DFT results

[TeF3(OH)2]⁻(aq), distorted square-pyramidal environment, total spin 0 | ωB97M-V/SMD//B3LYP-D4 with no outer waters | lowest Wiberg index of any tellurium–fluorine bond 0.36 | largest Wiberg index of any bond between tellurium and fluorine 0.41 | lowest Wiberg index between tellurium and a hydroxo ligand 0.64 | largest Wiberg index between tellurium and any coordinated OH⁻ 0.71